Q: What does HSE06-D3(BJ)//r²SCAN+rVV10 give for the reaction F* + H* → HF(g) (recombinative desorption) at two top atoms that face each other across a trough (Si-F and Ge-H) on Si(110) surface with its remaining dangling bonds terminated by H (1.25 nm² surface cell) (remark: not checked against measurements)?
A: The reaction energy including product desorption is 2.90 eV, the reaction energy to the adsorbed products, before desorption is 2.78 eV and the product desorption energy is 0.11 eV.

Q: What does B3LYP-D4/C-PCM give for the second activated complex formed when an aqueous HF₂⁻ ion cleaves the silicon–oxygen bond of the SiO₂ model compound Si(OSiH₃)(OH)₂-OSiH₃ (2 further explicit waters, etchant at 1 mol/L, associative path; at this point: H transfer)?
A: The r(Si–O_leaving) is 1.857 angstrom and the magnitude of the imaginary frequency ν‡ is 96 cm⁻¹.

Task: estimate the PBEsol ΔSCF on r²SCAN geometries result for Al_C-Si_C in cubic diamond (C) (charge +1, atom: C with 3 C at 1.52 to 1.54 Å and 1 Si at 1.79 Å, 1.8 Å from the defect) (remark: such values missed their lab check; one k-point can split like atoms by about 0.3 eV).
Answer: C 1s binding energy shift with respect to the pristine bulk -0.62 eV

Task: estimate the RPBE on r²SCAN geometries result for silicon diffusion via vacancies in RhSi (space group Pnma) (self-diffusion, cell setting with b < a < c, chemical potentials bounded by the elemental phases or spontaneous vacancy formation, competing compounds not considered) (remark: the same calculation in r2SCAN missed its lab check; a lower path may be missing; diffusion in real samples may be far faster).
Answer: diffusion activation energy at the equilibrium vacancy concentration under Rh-rich conditions 2.32 eV and diffusion activation energy at the equilibrium vacancy concentration under Si-rich conditions 3.90 eV

Task: estimate the r2SCAN meta-GGA result for an O atom (bonded to 1 In, 1 Ga and 1 Zn; 1.72 Å from the defect) at interstitial H (charge -1; as a hydroxyl; nearest metals Ga at 2.4 Å, In at 2.5 Å, In at 2.6 Å, Ga at 2.9 Å and In at 3.1 Å) in amorphous In-Ga-Zn oxide (In:Ga:Zn = 3:1:1) (remark: not checked against measurements; a learned potential made the glass; it may ionize in a larger cell; metals trap two of the electrons, and in HSE06 such forms are almost never as stable as charge +1; includes a lasting rearrangement of the glass; without the cell's charged background, about 0.2 eV higher per unit of positive charge; with the core hole its sign may differ).
Answer: O 1s BE shift (initial state only) vs. mean O BE of the defect-free film 0.06 eV and initial-state contribution to the O 1s binding energy shift, referenced to the same atom with no defect present 0.32 eV

Q: What does HISS + transition-state theory with a kT/h prefactor give for a single oxygen vacancy near the interface between (100)-oriented orthorhombic Hf₀.₅Zr₀.₅O₂ and the amorphous Al₂O₃ beneath it (0.8 Å into the orthorhombic Hf0.5Zr0.5O2 from interface 1, total charge 0, reaction: the O vacancy + H2 → 2 H on its cations) (remark: one path at one site in one model; the bonds that change differ from those named; a carrier stays in the bands, so the reacting atoms have another charge; not checked against measurements)?
A: The log10(k_rev/s⁻¹) with zero-point energy correction at 125 °C is 5.9 and the log10(k_rev/s⁻¹) with zero-point energy correction at 400 °C is 9.0.

Q: What does rev-vdW-DF2//r²SCAN+rVV10 give for GaMe3 adsorbed on AlN(0001), with three F for every four top Al atoms (molecular adsorption, coverage 1.00 nm⁻²) (remark: not checked against measurements; the slab has an unscreened polarization field; at best metastable, as a reacted form is lower in r2SCAN+rVV10; a bond of the surface opens)?
A: The ΔE_ads (negative means binding) is -1.83 eV.

Task: estimate the BEEF-vdW on rev-vdW-DF2 geometries result for an ordered monolayer of the sulfonic acid C10H5F17O3S (R-SO3H → RSO3* + H*, R = 1H,1H,2H,2H-perfluorodecyl, H* on a surface anion) on clean wz-ZnO(101̄0) surface (2-molecule cell, 2.39 molecules/nm²) (remark: this kind of calculation missed its lab check; such changes were mostly too negative).
Answer: change in work function after coating, taken as the vacuum-level step with band bending neglected 0.69 eV

Q: What does ωB97M-V/SMD//B3LYP-D4 give for the wet-etch step in which aqueous HF₂⁻ and NH₄⁺ together break the Zr-O bond of the ZrO₂ model Zr(OH)₃-OZr(OH)₃ (extra explicit H2O: 3, etchant: 1 M and pre-associated, path: alternative to the lowest found, first step: metal binds the incoming group) (remark: this method missed its lab check; the metal has fewer neighbors than in many solids, so may react far more easily than its film; the metal may hold too few waters; ωB97M-V's barriers on metals are below measured ones; forms with a further bridge, which can be much lower, were left out)?
A: The Δ‡G at 25 °C (greatest increase from the reactants or any preceding local minimum) is 47.7 kJ/mol.

Task: estimate the HSE06 hybrid DFT result for H interstitial near Si₃N₄ on both polar faces of Al₀.₂₅Ga₀.₇₅N (2.0 Å into the Al0.25Ga0.75N from interface 2, the N face, (000-1), of Al0.25Ga0.75N against Si3N4, bonded to 1 N at charge +1, bonded to 3 Al at charge -1, Fermi level at the VBM of Al0.25Ga0.75N, against H2 molecules) (remark: one site in one model; not checked against measurements).
Answer: formation energy of the +1 charge state -1.85 eV, formation energy of the 0 charge state 2.65 eV and formation energy of the -1 charge state 4.49 eV

Q: What does ωB97M-V//ωB97X-D3(BJ) give for the gas-phase dissociation S(NEtMe)2 → S(NEtMe) + NEtMe (remark: not checked against measurements)?
A: The dissociation energy at 0 K is 2.02 eV.

Task: estimate the rev-vdW-DF2//r²SCAN+rVV10 result for the reaction O-SiCl3* + OH → O-SiCl2(OH)* + Cl (ligand's substitution by a radical; following O-H* + SiCl4 → O-SiCl3* + HCl; the grafted Si is bonded to one O of the surface) on (101) surface of α-cristobalite SiO₂ with 4.9 Q³ silanols per nm² (1.63 nm² supercell) (remark: not checked against measurements; a barrierless path may exist; a lower path may exist).
Answer: ΔE‡ relative to the adsorbed reactants -0.05 eV, TS energy relative to isolated reactants -0.25 eV, reverse activation energy relative to the adsorbed products 1.18 eV and overall energy barrier including desorption (largest rise from any state to a subsequent one) 0.47 eV

Q: What does HSE06 hybrid DFT give for C_Si-Hf_Si in beta-Si₃N₄ (space group P6₃/m) (charge -1, spin 1/2, about Cs symmetry, nucleus: Si with 4 N at 1.73 to 1.78 Å, 2.89 Å from the atom with the most spin, mean of 2 alike) (remark: the isotropic part lacks core polarization)?
A: The ²⁹Si Fermi contact term is -42.9 MHz and the anisotropic part b of the silicon-29 hyperfine interaction (where A∥ = a + 2b) is -3.20 MHz.

Task: estimate the RPBE//rev-vdW-DF2 result for Al(CH3CH(CH2)CH3)3 adsorbed on Al/Sc-terminated Al3Sc(111) precovered with 6.9 Cl per nm² (2.03 nm² cell) (remark: the same calculation in rev-vdW-DF2 missed its lab check on clean surfaces).
Answer: binding energy to the surface (negative if bound) 0.86 eV

Q: What does rev-vdW-DF2 give for H in a subsurface interstice of ferromagnetic Ni(100) (1.8 H atoms/nm², lowest-energy site 2.15–4.3 Å below the surface)?
A: The ν_min(H) (lowest of 3 modes, fixed host) is 771 cm⁻¹, the middle of the three vibrational frequencies of H (host atoms fixed) is 822 cm⁻¹ and the vibrational wavenumber of H in the frozen host (highest of its three modes) is 830 cm⁻¹.

Task: estimate the binary-encounter-Bethe (BEB) theory on G0W0 levels//ωB97X-D3(BJ) result for gaseous S(OMe)2 (name: dimethoxosulfur) (remark: not checked against measurements).
Answer: k_ion (Maxwellian electrons, kBT = 2 eV) 3.5e-16 m³/s, k_ion (Maxwellian electrons, kBT = 3 eV) 2.6e-15 m³/s, k_ion (Maxwellian electrons, kBT = 5 eV) 1.6e-14 m³/s and k_ion (Maxwellian electrons, kBT = 10 eV) 8.5e-14 m³/s

Task: estimate the r2SCAN meta-GGA result for P_Si-V_Si in zircon-type ZrSiO₄ (charge -3, atom: O with 1 P at 1.55 Å and 2 Zr at 2.20 to 2.39 Å, 1.5 Å from the defect).
Answer: ground-state q_Bader(O) -1.49 e and change in O Bader charge relative to the perfect crystal -0.01 e

Q: What does r2SCAN meta-GGA give for a vacant O site with NH introduced, near the interface of amorphous Al₂O₃ on amorphous In₃GaZn₂O₈ (at a depth of 0.4 Å in amorphous In₃GaZn₂O₈ from interface 1) (remark: one site in one model; the passivant doesn't stay bonded at the defect; this method missed its lab check)?
A: The N–H interatomic distance, q = +6 is 1.037 angstrom, the harmonic N-H stretching-mode wavenumber (q = +6) is 3230 cm⁻¹, the fundamental N-H stretch frequency (anharmonic), charge state +6 is 3055 cm⁻¹, the harmonic N-D stretching-mode wavenumber in the +6 charge state is 2360 cm⁻¹ and the anharmonic N-D stretching frequency, charge state +6 is 2266 cm⁻¹.

Task: estimate the r2SCAN meta-GGA result for a Ga atom (bonded to 4 O; 3.77 Å from the defect) at an O vacancy (charge 0; the missing O was bonded to 1 Ga and 2 Zn; nearest metals Ga at 1.5 Å, Zn at 1.6 Å, Zn at 1.7 Å, Zn at 3.5 Å and Zn at 3.6 Å) in amorphous Ga-Zn-O with Ga:Zn = 1:1 (remark: such values missed their lab check; a learned potential made the glass).
Answer: ⁷¹Ga NMR quadrupolar coupling parameter C_Q -14.0 MHz and asymmetry parameter η of the electric field gradient tensor 0.67

Task: estimate the rev-vdW-DF2 result for atomic H adsorbed on Si-terminated NiSi2(111) precovered with 6.9 I per nm² (1.15 nm² cell) (remark: this method missed its lab check on clean surfaces).
Answer: H₂(g)-referenced formation energy -0.26 eV and adsorption energy difference from the bare surface (positive if weaker) 0.03 eV

Task: estimate the HSE06 on r²SCAN geometries result for an O atom (bonded to 4 In; 2.61 Å from the defect) at interstitial H (charge +1; as a hydroxyl; nearest metals Zn at 2.2 Å, Zn at 2.5 Å, In at 2.6 Å, In at 2.6 Å and In at 2.8 Å) in amorphous In-Zn-O with In:Zn = 1:2 (remark: such values missed their lab check; a learned potential made the glass).
Answer: C_Q (e²qQ/h) of ¹⁷O 1.48 MHz

Q: What does r²SCAN with half a core hole give for an O atom (neighbours Ga at 1.83 Å (which has 4 O), Ga at 1.94 Å (5 O), Zn at 2.25 Å (5 O), In at 2.38 Å (6 O); 2.39 Å from the defect) at an O vacancy (charge +2; the missing O was bonded to 2 Ga and 1 Zn; nearest metals Zn at 1.6 Å, Ga at 2.4 Å, Ga at 2.7 Å, Zn at 3.5 Å and Ga at 3.5 Å) in non-crystalline In–Ga–Zn oxide with [In]:[Ga]:[Zn] = 2:3:1 (remark: such values missed their lab check; a learned potential made the glass)?
A: The O K-edge NEXAFS onset shift referenced to the same atom without the defect is 0.26 eV and the E_centroid(with defect) − E_centroid(without defect) for the same atom's O K-edge absorption is -0.38 eV.

Task: estimate the ωB97X-D3(BJ) result for the reactant complex of the gas-phase ligand exchange WCl5 + Ga(CH3)3 → W(CH3)Cl4 + Ga(CH3)2Cl (doublet).
Answer: Ga–Cl separation for the bond created by the reaction 2.73 angstrom and Mayer bond order of the Ga–Cl bond formed in the reaction 0.15

Task: estimate the DFT (PBEsol) result for the band of the symmetric Si-C stretch of CH3 bonded to Si (one mode per cell) at the reacting site before the step O-SiMe3* + ZnEt2 → O-ZnEt* + SiMe3Et (earlier: SiMe3(NMe2) binds at O-H and loses NMe2 as HNMe2) on hydroxyl-covered (0001) face of alpha-Al₂O₃ with 15.3 bridged OH groups/nm² (cell area 1.4 nm²) (remark: such values missed their lab check in r2SCAN+rVV10).
Answer: ν̃_harm 620 cm⁻¹

Task: estimate the PBEsol ΔSCF on r²SCAN+rVV10 geometries result for a C atom (bonded to 2 O) of intact adsorbed CO2 on a-HfO₂ with F coverage of 6.7 nm⁻² (at a coverage of 0.84/nm²) (remark: not checked against measurements; one small patch, and a learned potential made the glass; the surface is metastable, as it has a lower form; a bond of the surface opens; less sure, as electrons probably drifted into a level that the hole pulls down).
Answer: C 1s core-level shift with respect to C bound to 2 O atoms in gaseous CO₂ -0.82 eV

Task: estimate the HSE06 on r²SCAN geometries result for BAs (F-43m) with Zn on 1.56% of the B sites (5.7×10²⁰ cm⁻³) (periodic array of neutral dopants, at the undoped r2SCAN lattice, no spin-orbit coupling) (remark: not checked against measurements).
Answer: doping-induced shift of the lowest sublevel of the split valence band edge -0.596 eV, spectral weight w of the lowest-lying state split from the VB edge 16 %, dopant-induced energy shift of the second-lowest-lying state split from the valence-band edge 0.197 eV and VBM spectral weight (second split component from the bottom) 83 %

Task: estimate the r²SCAN+rVV10 result for gallium and yttrium co-doped AlN, hexagonal BN-like polymorph with planarity enforced, 8.33% and 8.33% of cation sites respectively (zero pressure, one Al₄₀Ga₄Y₄N₄₈ SQS).
Answer: volume per cation site 20.81 Å³ and c-to-a ratio 1.272

Q: What does PBE0-D3(BJ)/SMD//B3LYP-D4 with no outer waters give for the aqueous equilibrium [RuO(OH)4] + C4H6O6 ⇌ [RuO2(C4H4O6)(H2O)] + 2 H2O (ligand, in any protonation state: L-tartrate) (remark: not checked against measurements, and ωB97M-V/SMD's mean absolute error on binding constants is 9.3 log units)?
A: The log10 equilibrium constant (25 °C) is 1.8.

Q: What does r²SCAN with HSE06 band edges give for Si_Zn in ordered ZnSe₀.₂₅S₀.₇₅ (space group P4̄3m) (ordered alloy, under the most favorable growth conditions for the defect, Δμ_Si = 0 eV and Δμ_Zn = -0.83 eV relative to the elemental phases) (remark: not checked against measurements)?
A: The E_form at the VBM (q = +2) is -1.76 eV, the E_form at the VBM (q = +1) is 0.39 eV, the E_form at the VBM (q = 0) is 2.39 eV, the E_form at the VBM (q = -1) is 5.51 eV and the defect formation enthalpy with the Fermi energy at midgap is 1.27 eV.

Q: What does HSE06 + one-dimensional multiphonon theory give for Al_Ga-Li_Ga in α-GaN (total spin moment of 3 μB in the +1 charge state and 2 μB in the 0 charge state) (remark: the same atoms are lower as another defect; the spin is unsure; from an extrapolated curve; such values missed their lab check badly, and real capture can be far faster)?
A: The direct nonradiative multiphonon hole capture cross section at room temperature, initial charge state 0 is 2.5e-16 cm², the direct nonradiative multiphonon hole capture cross section at T = 150 K, initial charge state 0 is 4.6e-17 cm², the direct nonradiative multiphonon hole capture cross section at T = 450 K, initial charge state 0 is 5.5e-16 cm², the direct multiphonon rate coefficient for hole capture at room temperature into the defect with initial charge q = 0 is 2.6e-09 cm³/s and the apparent activation energy Eσ for hole capture at charge 0, from the cross-section near 300 K is 0.06 eV.

Task: estimate the DFT (PBEsol) result for Mn grain-boundary diffusion in fcc Cu along the Σ5 (310)[001] symmetric tilt boundary (remark: the same calculation in r2SCAN missed its lab check).
Answer: [001] diffusion activation energy, migration plus any defect formation 1.36 eV, [13̄0] diffusion activation energy, migration plus any defect formation 1.47 eV, activation energy difference relative to bulk diffusion, along the easiest direction -0.67 eV and ΔQ + E_seg for the direction of lowest activation energy, with ΔQ = Qgb − Q_bulk -1.06 eV

Task: estimate the harmonic transition-state theory on r²SCAN+rVV10//rev-vdW-DF2 result for the reaction AlH2Br* → AlH2* + Br* on Al-terminated D023-ZrAl3(110) (remark: the same calculation in rev-vdW-DF2 missed its lab check on barriers).
Answer: decadic logarithm of the forward rate coefficient in s⁻¹ at 200 °C 9.7, decadic logarithm of the forward rate coefficient in s⁻¹ at 300 °C 10.3, decadic logarithm of the forward rate coefficient in s⁻¹ at 400 °C 10.7, log10(k_rev/s⁻¹) at 300 °C, per site at unit coverages 10.9 and log10 of the reactive sticking coefficient at 300 °C 0.0